Fe$_{2}$CrCSn (space group P4/mmm), -3% uniaxial strain along [001]; mBEEF; net magnetization: 1.11 μB per atom
Ir$_{2}$AsPO$_{8}$ (space group Imm2); rMS-RPBEl; density of electronic states g(E) within roughly 0.4 eV on either side of the Fermi level: 0.319 states/eV per atom; spin polarization ratio near the Fermi energy: -5.99 %; highest spin moment of any atom: 0.084 μB
L12 ZrPt$_{3}$, +0.75% biaxial strain in the (001) plane; MACE-MPA-0 (machine-learned potential); energy relative to the unstrained structure: 1.874 meV per atom; half-trace of the in-plane stress tensor (compression negative): 2.374 GPa
BiSBr (space group P2$_{1}$/m), +1.6% biaxial strain in the (100) plane; MACE-MPA-0+D3(BJ) (machine-learned potential); energy relative to the unstrained structure: 2.241 meV per atom; half-trace of the in-plane stress tensor (compression negative): 0.724 GPa